First-principles data

Zr<sub>4</sub>CrN<sub>5</sub> in R-3m by GGA-PBEsol -> E<sub>f</sub> -1.7 eV/atom
C24H15BiF6O8S8 in P-1 by PBEsol+D3(BJ) (remark: doubtful: it includes the strain energy of another functional's geometry) -> E<sub>f</sub> -0.4 eV/atom
Ba2Mg6In in P-3m1 by HSE -> E<sub>f</sub> -0.1 eV/atom
ZrV<sub>2</sub> in P6/mmm by DFT-LDA -> E<sub>f</sub> 0.4 eV/atom